Simulation summary

Task: estimate the one-shot HSE06 on r2SCAN+rVV10 orbitals and geometries result for a free-standing (001) slab of polar orthorhombic (Pca21) ZrO2 with 4 cation layers (polar axis c, 1×2 cell, with 1 × (O²⁻ added on the positive face and O²⁻ taken off on the negative face) per 53 Å² cell) (remark: this method missed its lab check; it may have no barrier to the lower form; only metastable; the k-mesh can miss a band edge).
Answer: ionization energy from the bulk VBM at the positive polar surface 7.81 eV and IE from the bulk valence band edge (P⁻ face) 8.67 eV

Q: What does HSE06 on r2SCAN+rVV10 geometries give for a slab model of the monoclinic Hf0.5Zr0.5O2 (110) surface (P21/c, free-standing, 6 cation layers) (Hf and Zr in alternate planes, bare) (remark: this method missed its lab check; the k-mesh can miss a band edge)?
A: The ionisation energy I from bulk Ev (mean of top and bottom faces) is 6.78 eV.

Q: What does one-shot HSE06 on r2SCAN+rVV10 orbitals and geometries give for a slab model of the monoclinic HfO2 (-111) surface (P21/c, free-standing, 5 cation layers) (with 6 H2O taken up on each face per 44 Å² cell) (remark: this method missed its lab check; some molecules are loosely bound and turn easily; sensitive to the arrangement of H; the k-mesh can miss a band edge)?
A: The ionisation energy I from bulk Ev (mean of top and bottom faces) is 6.46 eV.